First-principles data

crystal, space group, system, theory, remark, result
PtSeO3, P2_1/m, free holes, HSE06+SOC, -, Seebeck coefficient at 600 K (doping 1e+18 per cm³) 767 μV/K; Seebeck coefficient at 600 K (doping 1e+19 per cm³) 569 μV/K; Seebeck coefficient at 600 K (doping 1e+20 per cm³) 372 μV/K; Seebeck coefficient at 600 K (doping 1e+21 per cm³) 185 μV/K
Cs2PtCl4, P4/mmm, free holes, r2SCAN+SOC, "The holes are so heavy that they may hop rather than move in bands, which the calculation assumes", Seebeck coefficient at 600 K (doping 1e+18 per cm³) 762 μV/K; Seebeck coefficient at 600 K (doping 1e+19 per cm³) 564 μV/K; Seebeck coefficient at 600 K (doping 1e+20 per cm³) 366 μV/K; Seebeck coefficient at 600 K (doping 1e+21 per cm³) 175 μV/K
Li6UO6, R-3m, electron transport, HSE06+SOC, "The electrons are so heavy that they may hop rather than move in bands, which the calculation assumes", Seebeck coefficient at 600 K (doping 1e+18 per cm³) -814 μV/K; Seebeck coefficient at 600 K (doping 1e+19 per cm³) -615 μV/K; Seebeck coefficient at 600 K (doping 1e+20 per cm³) -416 μV/K; Seebeck coefficient at 600 K (doping 1e+21 per cm³) -212 μV/K
Ag2CuAsO4, P1, electron transport, r2SCAN+SOC, "The undoped crystal's own electrons and holes change the coefficient by 10 μV/K or more up to 10¹⁸ per cm³ at 300 K, up to 10¹⁹ at 600 K and up to 10²⁰ at 900 K, and the second set's often at heavier doping and lower temperature too. Those values hang on the gap, and on giving electrons and holes the same relaxation time. r2SCAN usually makes a gap too narrow. HSE06 gives these bands a gap of 1.07 eV", Seebeck coefficient at 600 K (doping 1e+18 per cm³) -220 μV/K; Seebeck coefficient at 600 K (doping 1e+19 per cm³) -258 μV/K; Seebeck coefficient at 600 K (doping 1e+20 per cm³) -204 μV/K; Seebeck coefficient at 600 K (doping 1e+21 per cm³) -50 μV/K
Ba2WO5, Pnma, free holes, r2SCAN+SOC, "The holes are so heavy that they may hop rather than move in bands, which the calculation assumes", Seebeck coefficient at 600 K (doping 1e+18 per cm³) 806 μV/K; Seebeck coefficient at 600 K (doping 1e+19 per cm³) 608 μV/K; Seebeck coefficient at 600 K (doping 1e+20 per cm³) 410 μV/K; Seebeck coefficient at 600 K (doping 1e+21 per cm³) 212 μV/K
CuAlCOCl4, P-1, holes, r2SCAN+SOC, "The holes are so heavy that they may hop rather than move in bands, which the calculation assumes", Seebeck coefficient at 600 K (doping 1e+18 per cm³) 809 μV/K; Seebeck coefficient at 600 K (doping 1e+19 per cm³) 611 μV/K; Seebeck coefficient at 600 K (doping 1e+20 per cm³) 412 μV/K; Seebeck coefficient at 600 K (doping 1e+21 per cm³) 212 μV/K
Ba2TaO3N, Cmcm, electrons, HSE06+SOC, -, Seebeck coefficient at 600 K (doping 1e+18 per cm³) -538 μV/K; Seebeck coefficient at 600 K (doping 1e+19 per cm³) -340 μV/K; Seebeck coefficient at 600 K (doping 1e+20 per cm³) -145 μV/K
CaZrTeO6, P-31c, electron transport, HSE06+SOC, -, Seebeck coefficient at 600 K (doping 1e+18 per cm³) -637 μV/K; Seebeck coefficient at 600 K (doping 1e+19 per cm³) -440 μV/K; Seebeck coefficient at 600 K (doping 1e+20 per cm³) -248 μV/K; Seebeck coefficient at 600 K (doping 1e+21 per cm³) -78 μV/K
Bi2SiO5, C2/c, electron transport, HSE06+SOC, -, Seebeck coefficient at 600 K (doping 1e+18 per cm³) -676 μV/K; Seebeck coefficient at 600 K (doping 1e+19 per cm³) -478 μV/K; Seebeck coefficient at 600 K (doping 1e+20 per cm³) -282 μV/K; Seebeck coefficient at 600 K (doping 1e+21 per cm³) -97 μV/K
AgBiO2, P21/m, electrons, r2SCAN+SOC, -, Seebeck coefficient at 600 K (doping 1e+18 per cm³) -497 μV/K; Seebeck coefficient at 600 K (doping 1e+19 per cm³) -301 μV/K; Seebeck coefficient at 600 K (doping 1e+20 per cm³) -128 μV/K
moganite (SiO2), -, electron transport, HSE06+SOC, -, Seebeck coefficient at 600 K (doping 1e+18 per cm³) -493 μV/K; Seebeck coefficient at 600 K (doping 1e+19 per cm³) -298 μV/K; Seebeck coefficient at 600 K (doping 1e+20 per cm³) -124 μV/K
PtSi3As2, P1, electron transport, HSE06+SOC, -, Seebeck coefficient at 600 K (doping 1e+18 per cm³) -511 μV/K; Seebeck coefficient at 600 K (doping 1e+19 per cm³) -322 μV/K; Seebeck coefficient at 600 K (doping 1e+20 per cm³) -174 μV/K; Seebeck coefficient at 600 K (doping 1e+21 per cm³) -54 μV/K
Mg3MoN4, C2/m, electron transport, r2SCAN+SOC, -, Seebeck coefficient at 600 K (doping 1e+18 per cm³) -685 μV/K; Seebeck coefficient at 600 K (doping 1e+19 per cm³) -487 μV/K; Seebeck coefficient at 600 K (doping 1e+20 per cm³) -294 μV/K; Seebeck coefficient at 600 K (doping 1e+21 per cm³) -127 μV/K
Li2Si, R-3m, holes, r2SCAN+SOC, "The undoped crystal's own electrons and holes change the coefficient by 10 μV/K or more up to 10²¹ per cm³ at 300 K, up to 10²¹ at 600 K and up to 10²¹ at 900 K, and the second set's often at heavier doping and lower temperature too. Those values, of which some even have their sign reversed, hang on the overlap, and on giving electrons and holes the same relaxation time. r2SCAN can close a real gap. HSE06 gives these bands no gap", Seebeck coefficient at 600 K (doping 1e+18 per cm³) -5 μV/K; Seebeck coefficient at 600 K (doping 1e+19 per cm³) -5 μV/K; Seebeck coefficient at 600 K (doping 1e+20 per cm³) -5 μV/K; Seebeck coefficient at 600 K (doping 1e+21 per cm³) -6 μV/K
La4N2Se2S, C2/m, free holes, HSE06+SOC, -, Seebeck coefficient at 600 K (doping 1e+18 per cm³) 567 μV/K; Seebeck coefficient at 600 K (doping 1e+19 per cm³) 371 μV/K; Seebeck coefficient at 600 K (doping 1e+20 per cm³) 188 μV/K; Seebeck coefficient at 600 K (doping 1e+21 per cm³) 74 μV/K
zinc-blende CdTe, F-43m, electron transport, r2SCAN+SOC, -, Seebeck coefficient at 600 K (doping 1e+18 per cm³) -283 μV/K; Seebeck coefficient at 600 K (doping 1e+19 per cm³) -118 μV/K